Calculated properties

AlBN2 (space group R3m), -0.75% strain applied along the [0001] axis
functional: PET-OMat-S (machine-learned potential)
E_strain: 1.011 meV atom⁻¹
applied uniaxial stress (σ > 0 for tension): -5.099 GPa

In7P2As2Sb3 (space group R3m), -1.2% strain applied along the [0001] axis
functional: r²SCAN
E_strain: 1.205 meV atom⁻¹
applied uniaxial stress (σ > 0 for tension): -1.045 GPa

Mg2GaBiO6 (space group R3), -4.5% isotropic strain within the (10-10) plane
functional: mBEEF
E_strain: 42.87 meV atom⁻¹
avg. in-plane stress (+ = tension): -14.35 GPa

AlN (space group Fm-3m), -1.6% uniaxial strain along [111]
functional: PET-OMAD-S (machine-learned potential)
E_strain: 4.324 meV atom⁻¹
applied uniaxial stress (σ > 0 for tension): -10.39 GPa

Cu2SiS3 (space group Cmc21), -1% uniaxial strain along [100]
functional: LDA
E_strain: 0.628 meV atom⁻¹
applied uniaxial stress (σ > 0 for tension): -1.206 GPa

In3NAs2 (space group P3m1), +3% uniaxial strain along [0001], other dimensions held
functional: SevenNet-0 (machine-learned potential)
E_strain: 5.265 meV atom⁻¹
applied uniaxial stress (σ > 0 for tension): 2.272 GPa

GaAl2NP2 (space group P3m1), +0.5% isotropic strain within the (0001) plane
functional: HSE06
E_strain: 0.267 meV atom⁻¹
avg. in-plane stress (+ = tension): 0.785 GPa

TiN, under biaxial strain of +2% in the (111) plane, other dimensions fixed
functional: PET-MAD-S 1.6 (machine-learned potential)
E_strain: 13.10 meV atom⁻¹
avg. in-plane stress (+ = tension): 10.65 GPa

SrBiAsO6 (space group P312), +2.4% biaxial strain in the (0001) plane
functional: PET-OMAD-S (machine-learned potential)
E_strain: 12.52 meV atom⁻¹
avg. in-plane stress (+ = tension): 5.759 GPa

rutile IrO2, +3% strain along [001], no Poisson relaxation
functional: SevenNet-0 (machine-learned potential)
E_strain: 13.98 meV atom⁻¹
applied uniaxial stress (σ > 0 for tension): 13.09 GPa

RbTlIn2Cl4 (space group P2/m), +3.6% biaxial strain in the (010) plane
functional: LDA
E_strain: 7.709 meV atom⁻¹
avg. in-plane stress (+ = tension): 1.090 GPa

BiIn2SbTe6 (space group Cm), +4.5% shear strain between [100] and [010]
functional: r²SCAN+D3(BJ)
E_strain: 1.790 meV atom⁻¹
shearing stress (τ): 0.385 GPa

In7As2Sb5 (space group R3m), -1.5% uniaxial strain along [11-20]
functional: r²SCAN
E_strain: 1.387 meV atom⁻¹
applied uniaxial stress (σ > 0 for tension): -0.921 GPa

ScAl3N4 (space group Amm2), -1% isotropic strain within the (010) plane
functional: PBEsol
E_strain: 2.467 meV atom⁻¹
avg. in-plane stress (+ = tension): -3.343 GPa

TiSiC2 (space group R3m), +1% strain along [0001], no Poisson relaxation
functional: PBEsol
E_strain: 1.219 meV atom⁻¹
applied uniaxial stress (σ > 0 for tension): 3.659 GPa

Ga2NAs (space group P3m1), +1.5% isotropic strain within the (11-20) plane
functional: SevenNet-0 (machine-learned potential)
E_strain: 1.640 meV atom⁻¹
avg. in-plane stress (+ = tension): 0.951 GPa

YAl2 (space group P6/mmm), -1% biaxial strain in the (0001) plane
functional: MACE-MPA-0 (machine-learned potential)
E_strain: 2.193 meV atom⁻¹
avg. in-plane stress (+ = tension): -1.705 GPa

Sn4Se3Te (space group R-3m), +1.5% biaxial strain in the (0001) plane
functional: optB88-vdW
E_strain: 2.693 meV atom⁻¹
avg. in-plane stress (+ = tension): 0.965 GPa

B2 CoGa, +2% strain applied along the [001] axis
functional: SG4
E_strain: 1.127 meV atom⁻¹
applied uniaxial stress (σ > 0 for tension): 1.351 GPa

Sn2GeSi (space group R3m), -1.5% isotropic strain within the (0001) plane
functional: LDA
E_strain: 5.414 meV atom⁻¹
avg. in-plane stress (+ = tension): -2.138 GPa

Sb4Se3 (space group R-3m), -1% strain applied along the [1-100] axis
functional: rVV10
E_strain: 0.523 meV atom⁻¹
applied uniaxial stress (σ > 0 for tension): -0.543 GPa

Mg2HgZn2Te5 (space group R3m), +4.5% shear strain between [0001] and [11-20]
functional: r²SCAN
E_strain: 2.776 meV atom⁻¹
shearing stress (τ): 0.618 GPa

MoPd4 (space group R-3m), under biaxial strain of +1.5% in the (0001) plane, other dimensions fixed
functional: MEAM (force field)
E_strain: 8.642 meV atom⁻¹
avg. in-plane stress (+ = tension): 5.927 GPa

Al3As2Sb (space group P3m1), +2% biaxial strain in the (0001) plane
functional: r²SCAN
E_strain: 8.954 meV atom⁻¹
avg. in-plane stress (+ = tension): 2.814 GPa